## reaction Ir(hfac)(CO)2* → Ir(hfac)(CO)* + CO* on Ir(211) precovered with 7.7 NH per nm², 1.82 nm² cell, hfac: hexafluoroacetylacetonate
RPBE//rev-vdW-DF2 results
remark: the top lies below the separated reactants or products
energy of the transition state relative to the gas-phase reactant: 0.38 eV

## decomposition of surface-bound H2O2 to surface-bound OOH and H on Mo(110) with 2.9 coadsorbed (CH3)3CN per nm², cell cross-section 1.75 nm^2
optB88-vdW//rev-vdW-DF2 results
remark: the same calculation in rev-vdW-DF2 missed its lab check on clean surfaces' barriers; only an estimate, as no saddle converged; a reactant or product has no intact minimum
energy of the transition state relative to the gas-phase reactant: -1.05 eV

## reaction Rh(C2H4)2(acac)* → Rh(CH3C(O)CHC(CH2)O)(C2H4)2* + H* on Rh(111) precovered with 7.6 CO per nm², 1.57 nm² cell, acac: acetylacetonate
r2SCAN+rVV10//rev-vdW-DF2 results
remark: the same calculation in rev-vdW-DF2 missed its lab check on clean surfaces' barriers; any barrier to entering the layer is left out; the slab's lower magnetic state isn't used
energy of the transition state relative to the gas-phase reactant: -1.98 eV

## reaction Ru(dmpd)2* → Ru(dmpd)* + dmpd* on Ru(0001) precovered with 1.3 dmpd per nm², 1.59 nm² cell, dmpd: 2,4-dimethylpentadienyl
optB88-vdW//rev-vdW-DF2 results
remark: the same calculation in rev-vdW-DF2 missed its lab check on clean surfaces' barriers; any barrier to entering the layer is left out; the saddle is mainly another motion than the bond's breaking
energy of the transition state relative to the gas-phase reactant: -0.03 eV

## reaction Cu(hfac)(cod)* → Cu(CF3C(O)CC(CF3)O)(cod)* + H* on Al-terminated θ-CuAl2(001) precovered with 3.8 C2H5 per nm², 1.83 nm² cell, cod: 1,5-cyclooctadiene, hfac: hexafluoroacetylacetonate
rev-vdW-DF2 results
remark: this method missed its lab check on clean surfaces' barriers; the surface itself rearranges; the layer rearranges into a higher form than its reference, and a lower one may exist
energy of the transition state relative to the gas-phase reactant: 0.07 eV